Task: estimate the SevenNet-0 (machine-learned potential) result for FeNiB in Ima2.
Answer: cell volume per atom 8.8 Å3/atom